Computed values

W [Im-3m, no. 229], foreign Mo atom on the (110) crystal face, unreconstructed, with the step along [1-11], on the vicinal (5 4 -1) surface with terraces 11.6 Å wide, one Mo per 8.2 Å of step, with Mo in place of a step-edge W atom; PBEsol; local magnetic moment on Mo: 0.0 Bohr magnetons